* PbFCl-type PrOCl in P4/nmm: HSE (remark: 4f levels left out) computed band gap 5.99 eV